Simulation summary

adsorbate-free AlN(10-10), ordered monolayer of the amine C10H6F17N (R-NH2 → RNH2*, R = 1H,1H,2H,2H-perfluorodecyl), 2.59 molecules/nm², 2 per cell | r2SCAN+rVV10 on rev-vdW-DF2 geometries (remark: this kind of calculation missed its lab check; such changes were mostly too negative; protons moved, so the layer isn't quite the equation's product) | change in work function on coating (the step in the vacuum level, with no band bending): -0.52 eV